Computed values

[r2SCAN on HSE06 geometries] wurtzite GaN (P63mc, #186), B replacing Ga next to a Ga-site vacancy (BGa–VGa), charge -2, spin 1/2, about C1 symmetry, nucleus: Ga with 4 N at 1.93 to 1.99 Å, 1.99 Å from the atom with the most spin (remark: the isotropic part lacks core polarization; in a test radical the isotropic part was over 25% off the all-electron value): isotropic hyperfine parameter a(⁶⁹Ga) = -102 MHz, dipolar hyperfine coupling T(⁶⁹Ga) (A∥ = A_iso + 2T) = -2.17 MHz
[DD-PBE0 on HSE06 geometries] β-Ga2O3, Ga-site vacancy (VGa), charge -1, spin 1, on the Ga site with 4 O at a mean 1.84 Å, about C2h symmetry, nucleus: Ga with 4 O at 1.82 to 1.86 Å, 4.28 Å from the atom with the most spin, mean of 2 alike (remark: the isotropic part lacks core polarization): isotropic hyperfine parameter a(⁶⁹Ga) = -1.95 MHz, dipolar hyperfine coupling T(⁶⁹Ga) (A∥ = A_iso + 2T) = 0.18 MHz